Simulation summary

Within r²SCAN, Sn substituting for Ge (4-fold site) in Y2Co4GaGe3 in C222 (1 in 9) is found to have a lattice constant a of 5.648 Å, a unit cell dimension b of 5.653 Å, a cell length c of 9.855 Å, a mean dopant–neighbour distance over the 4 closest atoms of 2.526 Å and a per-atom volume change ΔV/V0 of 1.650 %.
Al8CdMn3Si in #1 (close pair) was studied in GGA-PBEsol (remark: doubtful: the moment doesn't fit the electron count, so bands are partly filled on this k-mesh), where its M_tot per cell equals 3.538 Bohr magnetons and its maximum local spin moment equals 1.281 Bohr magnetons.
Within r2SCAN+D3(BJ)-ATM, YAgS2 in C2 is found to have a reciprocal of the direction-averaged inverse hole effective mass of 0.627 m₀.
The point defect Li_Au in AuSiSr in #187 (1 in 8) was studied in GGA-PBEsol, where its substitution energy equals 1.36 eV.